Q: What does r²SCAN give for CoPtNi₂Si₄ (space group Pm, monoclinic) (-2% strain applied along the [001] axis)?
A: The cell volume per atom is 12.5 Å^3/atom.

Task: estimate the PET-OMAD-S (machine-learned potential) result for NaCuZnO₂ (space group I4mm, tetragonal) (pressurized to 7.5 GPa).
Answer: cell volume per atom 11.3 Å^3/atom

Task: estimate the PBEsol result for MnFeNi₆ (space group Fm3̄m, cubic) (-0.75% biaxial strain parallel to (001)).
Answer: cell volume per atom 10.7 Å^3/atom

Q: What does MACE-MPA-0 (machine-learned potential) give for NaLaMn2O6 (space group P4/mmm) (+1.6% uniaxial strain along [110]) (remark: not the ground state)?
A: The cell volume per atom is 11.6 Å^3/atom.